Ni2Al2Se5 (nickel aluminum selenide) (P-3m1), 2D form, 1 layer | rVV10 (remark: not the ground state; doubtful) | WF 4.1 eV
(110) intermetallic Mg2YAg surface (F-43m), 9.9 Å film | DFT-r2SCAN | WF 3.5 eV
NbWO4 (niobium tungsten oxide) (I41md), (110) face, 7.3 Å film | HISS | WF 4.9 eV
(11-20) intermetallic FePtPdNi surface (R3m), 4.0 Å film | DFT-r2SCAN | WF 4.5 eV
Ca2RuRhO6 (C2/m), (110) surface, 5.9 Å film | DFT-PBEsol | WF 4.7 eV
NbMoO4 (niobium molybdenum oxide) (I-4m2), (100) face, 4.0 Å film | DFT-HSE06 | WF 4.2 eV
HfPd4Au4 (I4/mmm), (110) surface, 12.2 Å film | vdW-DF3-opt2 | WF 5.2 eV
(11-20) Ni2La2AsP surface (P-6m2), 8.1 Å film | DFT-PBEsol | WF 3.4 eV
(110) intermetallic Ti2TaBi surface (P4/mmm), 4.9 Å film | DFT-HSE06 | WF 4.2 eV
InAlSe3 (indium aluminum selenide) (R3m), 2D form, 2 layers | LDA+SOC (remark: doubtful) | WF 6.3 eV
Ni2CuAl4 (R-3m), (11-20) surface, 8.1 Å film | DFT-HSE06 | WF 4.6 eV
(001) intermetallic Ta3WRu2 surface (Imma), 13.4 Å film | DFT-HSE06 | WF 4.9 eV
CaRuSn (P4/nmm), (100) surface, 6.8 Å film | HISS (remark: doubtful) | WF 3.5 eV
NpPd2Ge2 (neptunium palladium germanide) (I4/mmm), (100) face, 4.1 Å film | DFT-r2SCAN | WF 4.4 eV
VPtSe4, P substituting for Se (site 3 of 4) in a sheet, 12.5% P | DFT-PBEsol | WF 4.8 eV
(001) intermetallic Pd2Au4In3 surface (C2/c), 10.2 Å film | DFT-HSE06 | WF 4.6 eV
(001) intermetallic Pd8Al surface (I4/mmm), 5.8 Å film | vdW-DF (remark: doubtful) | WF 4.9 eV
TiTa2Te4 (titanium tantalum telluride) (C2/m), (110) face, 3.5 Å film | PBEsol+SOC | WF 4.3 eV
(10-11) intermetallic TaW2Mo2 surface (R-3m), 11.2 Å film | DFT-HSE06 | WF 3.6 eV
(10-11) intermetallic Mo2Al surface (P-3m1), 8.8 Å film | HSE12s | WF 3.9 eV
Bi2Sb2Ga2Te9, Sn_Sb center in a sheet, 1 in 4 | DFT-PBEsol | WF 4.8 eV
(001) intermetallic In2Al surface (C2/c), 8.9 Å film | HISS | WF 4.0 eV
(110) intermetallic ZrAu2Ga surface (Fm-3m), 11.6 Å film | DFT-r2SCAN | WF 4.6 eV
(0001) intermetallic CrPt3 surface (P63/mmc), 4.5 Å film | r²SCAN+rVV10 | WF 5.2 eV